First-principles data

1. In3AsSe3 (space group P3m1, No. 156): r2SCAN+rVV10 calculated energy gap 0.52 eV
2. AgScS2 (space group R3m, No. 160): r²SCAN calculated energy gap 1.53 eV
3. Li4BN2(N3) (space group R-3m, No. 166): r²SCAN density 1.55 g/cm³, cohesive energy 4.19 eV per atom
4. Sm3TaO7 (space group C2221, No. 20): r²SCAN volume per atom 14.1 Å³ per atom